DFT results

PBEsol on r2SCAN+rVV10 geometries run on unsupported (011) nanosheet comprising 8 cationic layers of orthorhombic Pca21-Hf₀.₅Zr₀.₅O₂, polar axis c, Hf and Zr in alternate planes, with 4 H2O taken up on each face and 1 × (H⁺ taken off on the positive face and H⁺ added on the negative face) per 37 Å² cell (remark: not checked against measurements; the bare film is only metastable) finished: cumulative H₂O adsorption energy per cell on the initially bare film (negative if energetically favoured) = -10.436 eV
PBEsol on r2SCAN+rVV10 geometries run on unsupported (101) nanosheet comprising 8 cationic layers of orthorhombic Pca21-ZrO₂, polar axis c, at +3% biaxial strain, with 1 × (OH⁻ added on the positive face and H⁺ added on the negative face) per 39 Å² cell (remark: not checked against measurements; the bare film is only metastable) finished: H₂O adsorption energy per pair of charges placed on the faces, relative to the clean slab (negative if exothermic) = -2.038 eV